crystal & case & functional & remark & Eb,F (positive if bound) w.r.t. interstitial F 6.8 Å into amorphous HfSiO₄ at EF = EV(Si) [eV] & F dissociation energy to an interstitial site 6.8 Å into a-HfSiO₄, EF at the silicon midgap (positive if bound) [eV] & F dissociation energy to an interstitial site 6.8 Å into a-HfSiO₄, EF at the Si CBM (positive if bound) [eV] \\
\hline
V_O–F complex near the Si(001)/HfSiO₄ interface & 0.4 Å into amorphous HfSiO₄ from interface 1, the upper Si(001) face against HfSiO₄ & HSE06 & one site in one model; not checked against measurements & 1.65 & 0.52 & -0.61 \\